1. Rb2IrO2F4 in No. 12, sulfur replacing oxygen, 1 of 8 replaced: r²SCAN lattice constant a 10.29 Å, lattice constant b 6.108 Å, lattice constant c 4.866 Å, mean distance from the doped site to its nearest neighbour 2.168 Å, change in volume per atom 3.688 %
2. CaCu4Si3 in No. 123, bismuth replacing silicon (5-fold site), 1 of 12 replaced: r²SCAN lattice constant a 4.062 Å, lattice constant c 7.600 Å, mean distance from the doped site to its 5 nearest neighbours 2.738 Å, change in volume per atom 3.553 %
3. SiGe in No. 59: r²SCAN lattice constant a 3.909 Å, lattice constant b 6.458 Å, lattice constant c 6.771 Å
4. γ-Nb4N3 in No. 139, cerium replacing niobium (4-fold site), x_Ce = 5%: r²SCAN lattice constant a 4.415 Å, lattice constant c 8.746 Å, mean distance from the doped site to its 4 nearest neighbours 2.321 Å, change in volume per atom 2.390 %
5. MoSi2 in No. 62, arsenic replacing silicon (10-fold site), 1 of 16 replaced: r²SCAN lattice constant a 6.094 Å, lattice constant b 3.341 Å, lattice constant c 8.373 Å, mean distance from the doped site to its 10 nearest neighbours 2.707 Å, change in volume per atom 0.916 %
6. Nb12InAl3 in No. 47: r²SCAN lattice constant a 5.203 Å, lattice constant b 5.236 Å, lattice constant c 10.39 Å
7. Pb5CdS6 in No. 12: r²SCAN lattice constant a 7.242 Å, lattice constant b 12.45 Å, lattice constant c 7.242 Å, density 7.237 g/cm³, mean distance to the nearest neighbour 2.836 Å, β of the conventional cell 109.6 °
8. Pb2Cd5Te7 in P1: PBEsol lattice constant a 4.586 Å, lattice constant b 10.25 Å, lattice constant c 11.69 Å
9. HgZn4S3Se2 in No. 44: r²SCAN lattice constant a 3.950 Å, lattice constant b 3.951 Å, lattice constant c 28.20 Å
10. HfZr3S6Se2 in P2/m, Te substituting for Se, 25% Te: r²SCAN+D3(BJ) lattice constant a 6.411 Å, lattice constant b 3.708 Å, lattice constant c 12.09 Å, mean distance from the doped site to its 3 nearest neighbours 2.868 Å, change in volume per atom 2.272 %
11. CaIrInGa2Al in No. 51, sodium replacing calcium, 1 of 4 replaced: r²SCAN lattice constant a 7.809 Å, lattice constant b 4.153 Å, lattice constant c 7.145 Å, mean distance from the doped site to its 13 nearest neighbours 3.236 Å, change in volume per atom -0.333 %
12. monoclinic In2Ge2O7, phosphorus replacing indium, 1 of 6 replaced: r²SCAN lattice constant a 6.766 Å, lattice constant b 8.882 Å, lattice constant c 4.844 Å, mean distance from the doped site to its 6 nearest neighbours 2.253 Å, change in volume per atom -0.266 %
13. Hf2Zr2C3 in No. 2, nitrogen replacing carbon (next to 3 Hf and 3 Zr), 1 of 12 replaced: r²SCAN lattice constant a 3.307 Å, lattice constant b 5.696 Å, lattice constant c 5.718 Å, mean distance from the doped site to its 6 nearest neighbours 2.304 Å, change in volume per atom -0.611 %
14. Cd4HgSe5 in No. 119: HSE06 lattice constant a 4.356 Å, lattice constant c 30.67 Å, density 5.965 g/cm³, mean distance to the nearest neighbour 2.662 Å, shortest distance between two atoms 2.660 Å
15. AuGa in No. 62, silicon replacing gallium, x_Si = 25%: r²SCAN lattice constant a 6.373 Å, lattice constant b 3.559 Å, lattice constant c 6.245 Å, mean distance from the doped site to its 8 nearest neighbours 2.740 Å, change in volume per atom -0.190 %
16. HfNi4Si2 in No. 136: r²SCAN lattice constant a 6.896 Å, lattice constant c 3.631 Å
17. Mn5Fe5Ga2 in No. 12: PBEsol (remark: doubtful) lattice constant a 10.72 Å, lattice constant b 3.556 Å, lattice constant c 7.838 Å, β of the conventional cell 117.1 °
18. Rb5NaO2Te in No. 123: r²SCAN lattice constant a 5.567 Å, lattice constant c 10.36 Å
19. Fe3O4 in Amm2, Zr substituting for Fe (site 1 of 2), 1 in 18: r²SCAN lattice constant a 9.846 Å, lattice constant b 2.803 Å, lattice constant c 9.885 Å, mean distance from the doped site to its 6 nearest neighbours 2.156 Å, change in volume per atom 1.389 %
20. Pb2CdO2I2, nitrogen replacing oxygen in a sheet, 1 of 10 replaced: r²SCAN lattice constant a 4.041 Å, lattice constant b 12.62 Å, height between the outermost atoms 4.573 Å, mean distance from the doped site to its 4 nearest neighbours 2.315 Å, change in area per atom 0.278 %
21. RuFeSi in No. 63, cobalt replacing iron, x_Co = 8.33%: PBEsol lattice constant a 3.794 Å, lattice constant b 8.150 Å, lattice constant c 4.647 Å, mean distance from the doped site to its 12 nearest neighbours 2.554 Å, change in volume per atom -0.203 %
22. Y5AuSe4 in No. 87: r²SCAN lattice constant a 9.172 Å, lattice constant c 5.829 Å
23. AuAlS2 in No. 166: r²SCAN lattice constant a 3.541 Å, lattice constant c 21.43 Å
24. Nb2C in No. 164, arsenic replacing niobium, 1 of 18 replaced: r²SCAN lattice constant a 3.114 Å, lattice constant c 5.061 Å, mean distance from the doped site to its 3 nearest neighbours 2.614 Å, change in volume per atom 0.423 %
25. K2YSbTe4 in No. 10, bismuth replacing tellurium (next to 2 Sb and 1 Y), 1 of 16 replaced: r²SCAN lattice constant a 7.834 Å, lattice constant b 4.483 Å, lattice constant c 8.605 Å, mean distance from the doped site to its 3 nearest neighbours 3.077 Å, change in volume per atom 0.501 %
26. UBi2O6 in No. 164, antimony replacing bismuth, 1 of 8 replaced: PBEsol lattice constant a 3.848 Å, lattice constant c 9.613 Å, mean distance from the doped site to its 7 nearest neighbours 2.435 Å, change in volume per atom -0.299 %
27. Ba2Ti2Fe2As4O in No. 69, sulfur replacing arsenic (next to 4 Ti), 1 of 12 replaced: r²SCAN lattice constant a 5.651 Å, lattice constant b 5.654 Å, lattice constant c 26.98 Å, mean distance from the doped site to its 4 nearest neighbours 2.630 Å, change in volume per atom -0.805 %
28. Ag5Sn in No. 155: r²SCAN lattice constant a 5.117 Å, lattice constant c 14.47 Å
29. NbWSnS6 in Cm: r²SCAN+D3(BJ) lattice constant a 12.40 Å, lattice constant b 3.352 Å, lattice constant c 9.907 Å, density 5.394 g/cm³, mean distance to the nearest neighbour 2.459 Å, β of the conventional cell 118.5 °
30. ZrMoO5 in No. 15, chlorine replacing oxygen (site 2 of 3), 1 of 20 replaced: r²SCAN lattice constant a 8.235 Å, lattice constant b 8.489 Å, lattice constant c 7.765 Å, mean distance from the doped site to its nearest neighbour 2.296 Å, change in volume per atom 3.254 %
31. Ti4CoAg3 in No. 123: r²SCAN lattice constant a 2.914 Å, lattice constant c 15.26 Å, density 7.357 g/cm³, mean distance to the nearest neighbour 2.770 Å, mean distance from Ti to its 12 nearest neighbours 2.847 Å
32. AcHgO6I in No. 149: r²SCAN lattice constant a 5.644 Å, lattice constant c 5.122 Å